Co8Ga in I4/mmm, (001) surface, 5.2 Å film by r2SCAN -> density of states within about 0.2 eV of the Fermi energy 0.545 states/eV per atom, spin polarisation of the electronic states near the Fermi level -47.28 %, largest local spin magnetic moment μ_spin 1.990 Bohr magnetons
trigonal Ge1 Pt2 in P31m, Bi_Ge (site 1 of 2), on 1 of 18 sublattice sites by PBEsol -> density of states within about 0.4 eV of the Fermi energy 0.206 states/eV per atom
monoclinic Al5 Ga2 In1 P8 in Pm, Zn_Al (site 3 of 5), on 1 of 10 sublattice sites by SevenNet-0 (machine-learned potential) -> ΔE_sub 0.92 eV
YFe4Ni8 in C2/m, neutral Fe vacancy, 26-atom cell, from the pure elements by N12 (remark: doubtful: it includes the strain energy of another functional's geometry) -> E_f 1.64 eV
monoclinic Ca3 Pt4 Si2 in C2/m by vdW-DF-cx (remark: doubtful: it includes the strain energy of another functional's geometry) -> E_f -0.92 eV/atom
orthorhombic N4 Nb3 Ta1 in Amm2, Ta_Nb⁰ (site 2 of 3), periodic cell with 24 atoms by r2SCAN -> mean outward relaxation of the nearest neighbours around the defect -0.015 Å, maximum atomic displacement in the host lattice 0.016 Å
tetragonal Mo1 Ta8 in I4/mmm, Nᵢ⁰, periodic cell with 27 atoms by OFR2 (remark: doubtful) -> density of states within about 0.4 eV of the Fermi energy 1.044 states/eV per atom
IrPTe in P213 by HSE06 -> calculated bandgap energy 1.52 eV